First-principles data

NaCu4As2 (space group R-3m, no. 166) was studied in r²SCAN+rVV10, with independent particles, where its film k at 248 nm equals 1.94 and its thin-film refractive index (n) at λ = 248 nm equals 1.93.

CaHoFe2O6 (space group Pmn2_1, no. 31) was studied in r²SCAN with the gap of HSE06, with independent particles, where its film k at 248 nm equals 1.18 and its thin-film refractive index (n) at λ = 248 nm equals 1.57.

PrAsSe (space group P4/nmm, no. 129) was studied in r²SCAN+rVV10, with independent particles, where its film k at 248 nm equals 1.97 and its thin-film refractive index (n) at λ = 248 nm equals 2.84.

Within r²SCAN, with independent particles, LiLaNi (space group Cmcm, no. 63) is found to have a film k at 248 nm of 2.15 and a thin-film refractive index (n) at λ = 248 nm of 0.87.

spinel ZnFeCrO4 (space group Imma, no. 74) was studied in r²SCAN+U with the gap of HSE06, with independent particles, where its film k at 248 nm equals 0.44 and its thin-film refractive index (n) at λ = 248 nm equals 2.48.

Ca2Pd2Bi (space group P4/mbm, no. 127) was studied in r²SCAN, with independent particles, where its film k at 248 nm equals 1.73 and its thin-film refractive index (n) at λ = 248 nm equals 1.38.

Li2C2 (space group Immm, no. 71) was studied in r²SCAN with the gap of HSE06, with independent particles, where its film k at 248 nm equals 0.09 and its thin-film refractive index (n) at λ = 248 nm equals 2.32.

PrMgPt (space group P-62m) was studied in r²SCAN, with independent particles, where its film k at 248 nm equals 2.07 and its thin-film refractive index (n) at λ = 248 nm equals 1.63.

α-Sr2CrO4 was studied in r²SCAN, with independent particles, where its film k at 248 nm equals 0.65 and its thin-film refractive index (n) at λ = 248 nm equals 1.86.

Within r²SCAN+rVV10, with independent particles, BaZnPb (space group P63/mmc) is found to have a film k at 248 nm of 2.17 and a thin-film refractive index (n) at λ = 248 nm of 1.62.

VCo (space group Pm-3m, no. 221) was studied in r²SCAN, with independent particles, where its film k at 248 nm equals 3.28 and its thin-film refractive index (n) at λ = 248 nm equals 1.38.

Hf6O2N (space group P-31m) was studied in r²SCAN, with independent particles, where its film k at 248 nm equals 1.98 and its thin-film refractive index (n) at λ = 248 nm equals 1.93.

Within r²SCAN+U with the gap of HSE06, with independent particles, Ba2GdMoO6 (space group C2/m) is found to have a film k at 248 nm of 0.75 and a thin-film refractive index (n) at λ = 248 nm of 2.39.

Pd5CuP (space group P4/mmm) was studied in r²SCAN, with independent particles, where its film k at 248 nm equals 1.87 and its thin-film refractive index (n) at λ = 248 nm equals 1.36.

ScAl2 (space group I4_1/amd, no. 141) was studied in r²SCAN, with independent particles, where its film k at 248 nm equals 2.78 and its thin-film refractive index (n) at λ = 248 nm equals 2.14.

Within r²SCAN+rVV10, with independent particles, RbPb2Sn2 (space group I4/mmm, no. 139) is found to have a film k at 248 nm of 2.37 and a thin-film refractive index (n) at λ = 248 nm of 1.00.

Within r²SCAN+rVV10, with independent particles, Li2BaMg2Ge2 (space group R-3m, no. 166) is found to have a film k at 248 nm of 2.64 and a thin-film refractive index (n) at λ = 248 nm of 1.24.

MgAg4In (space group C2/m, no. 12) was studied in r²SCAN, with independent particles, where its film k at 248 nm equals 1.72 and its thin-film refractive index (n) at λ = 248 nm equals 0.86.

Within r²SCAN, with independent particles, Fe3Al (space group Fm-3m, no. 225) is found to have a film k at 248 nm of 1.86 and a thin-film refractive index (n) at λ = 248 nm of 1.56.

AgFe2V3O12 (space group P-1, no. 2) was studied in r²SCAN+U with the gap of HSE06, with independent particles, where its film k at 248 nm equals 0.88 and its thin-film refractive index (n) at λ = 248 nm equals 2.45.

Within r²SCAN, with independent particles, Sr2IrO4 (space group I4/mmm, no. 139) is found to have a film k at 248 nm of 0.41 and a thin-film refractive index (n) at λ = 248 nm of 2.36.

ordered CdTe0.75S0.25 (space group Pmn2_1, no. 31) was studied in r²SCAN+rVV10 with the gap of HSE06, with independent particles, where its film k at 248 nm equals 1.85 and its thin-film refractive index (n) at λ = 248 nm equals 2.56.

Within r²SCAN+rVV10, with independent particles, Sb3Se2 (space group R-3m, no. 166) is found to have a film k at 248 nm of 2.46 and a thin-film refractive index (n) at λ = 248 nm of 0.99.

Within r²SCAN, with independent particles, ScMgZr (space group I4/mmm, no. 139) is found to have a film k at 248 nm of 2.01 and a thin-film refractive index (n) at λ = 248 nm of 1.09.

Within r²SCAN, with independent particles, Ca2Zn17 (space group R-3m, no. 166) is found to have a film k at 248 nm of 2.58 and a thin-film refractive index (n) at λ = 248 nm of 0.76.

Within r²SCAN, with independent particles, YNi2Ge2 (space group I4/mmm, no. 139) is found to have a film k at 248 nm of 1.95 and a thin-film refractive index (n) at λ = 248 nm of 2.38.

Cu6SnO8 (space group Fm-3m, no. 225) was studied in r²SCAN+U with the gap of HSE06, with independent particles, where its film k at 248 nm equals 0.97 and its thin-film refractive index (n) at λ = 248 nm equals 2.29.

Within r²SCAN, with independent particles, Y3ScO (space group Pm-3m, no. 221) is found to have a film k at 248 nm of 1.33 and a thin-film refractive index (n) at λ = 248 nm of 1.40.

Within r²SCAN+U with the gap of HSE06, with independent particles, Bi2NiO6 (space group P4_2/mnm, no. 136) is found to have a film k at 248 nm of 1.05 and a thin-film refractive index (n) at λ = 248 nm of 2.08.

Within r²SCAN, with independent particles, Ti3PO2 (space group P-3m1, no. 164) is found to have a film k at 248 nm of 1.25 and a thin-film refractive index (n) at λ = 248 nm of 1.95.

Within r²SCAN+U+rVV10 with the gap of HSE06, with independent particles, Ca2V3O8 (space group C2/m, no. 12) is found to have a film k at 248 nm of 0.48 and a thin-film refractive index (n) at λ = 248 nm of 2.69.

BaRu2O6 (space group P-31m, no. 162) was studied in r²SCAN with the gap of HSE06, with independent particles, where its film k at 248 nm equals 1.09 and its thin-film refractive index (n) at λ = 248 nm equals 2.23.